Computed values

A15 V3Si (Pm-3n), Ge substituting for Si, 1 in 8 by r2SCAN → substitution energy 0.45 eV
tetragonal WSi2 (I4/mmm), neutral H interstitial, 27-atom cell, W-rich by PBE → formation energy 1.60 eV
HfO4Sr2 (Pbam, #55), (010)-oriented surface, d_slab = 15.5 Å by PBE → ionization potential 4.30 eV
AlAsGaN (P3m1, #156), (11-20)-oriented surface, d_slab = 7.0 Å by PET-MAD-S 1.6 (machine-learned potential) → surface energy 0.13 J/m²
ordered AlAs0.5Sb0.5 (R3m, #160), (11-20)-oriented surface, d_slab = 6.3 Å by HSE06@PBE → electron affinity 4.73 eV
KBBF (KBe2BO3F2) (R32), Si substituting for B, 1 in 4 by PBE → substitution energy 2.28 eV
Ba2NbO6Ti (P4/mmm, #123), La_Ba defect, 1 out of 6 by PET-OMat-S (machine-learned potential) → substitution energy -0.54 eV
α-quartz germanium(IV) oxide, (0001)-oriented surface, d_slab = 5.8 Å by PBE → surface energy 1.58 J/m²
fluorite-type Al2Cu, (111)-oriented surface, d_slab = 16.5 Å by PBEsol → calculated band gap 0.00 eV [experiment: bulk Al2Cu (Al2Cu type, I4/mcm): band gap = 0 eV (a metal, no gap)]
Hf6NiSb2 (P31m, #157), Ge_Sb defect, 1 out of 6 by PET-MAD-S 1.6 (machine-learned potential) → substitution energy -0.09 eV
ClCsO3 (Pmn2_1, #31) by PBEsol → calculated band gap 5.26 eV
Al2InN5Sc2 (C2/m, #12), (100)-oriented surface, d_slab = 4.4 Å by LDA (remark: doubtful: it includes the strain energy of another functional's geometry) → surface energy 3.29 J/m²
Al2C2Nb3Ti (P3m1, #156), Nb_i× defect, 32-atom cell, μi = μi(pure element) by PET-MAD-S 1.6 (machine-learned potential) → formation energy 2.97 eV
AlBN2 (P3m1), (11-20) surface, 7.1 Å film by LDA (remark: doubtful: it includes the strain energy of another functional's geometry) → surface energy 1.30 J/m²
GaAl5N6 (P31m), (10-10) surface, 9.4 Å film by HSE06@PBE → calculated smallest direct gap 4.032 eV
LuNi2B2C (I4/mmm), Al substituting for Ni, 10% Al by PBE → density of states within about 0.4 eV of the Fermi level 0.432 states/eV per atom